Computed values

r2SCAN+rVV10 predicts that C$_{13}$H$_{16}$N$_4$O$_4$S (P-1, #2) has an energy separation between the two highest valence bands of 0.08 eV.
r2SCAN gives Mg1 Pt2 Sc1 (Cmmm, #65) an imaginary dielectric function ε$_2$ (interband only) at 3 eV of 6.7 and an imaginary dielectric function ε$_2$ (interband only) at 5 eV of 11.
r2SCAN+rVV10 shifted to the HSE06 gap gives C$_{11}$H$_{15}$N$_3$O$_6$S (P2$_1$, #4) a refractive index (589 nm, 39° from c) of 1.60, a refractive index at 589 nm for light polarized along b of 1.70 and a refractive index at 589 nm in a direction 41° from the a axis of 1.81.
r2SCAN gives Pd3Au4Bi (I4/mmm) a theoretical band gap in the presence of spin-orbit coupling of 0.00 eV.